PBEsol+DMFT run on FeCu (Cmmm) finished: largest persistent d-electron local moment in the paramagnet = 2.029 μ_B, largest equal-time local magnetic moment of any d shell = 2.457 μ_B